Computed values

compound  space group  system  method  ionization energy [eV]
ZnSiO3  R3m  (11-20) surface, film thickness 7.8 Å  optPBE-vdW  7.26
Pb3SSe2  P2_1/m  (010) surface, film thickness 8.5 Å  HSE  5.00
cubic Mg2Ge  -  (111) surface, film thickness 3.7 Å  PBEsol+D3(BJ)  3.60
K5H3F2  C2/m  (010) surface, film thickness 5.8 Å  MS1  3.67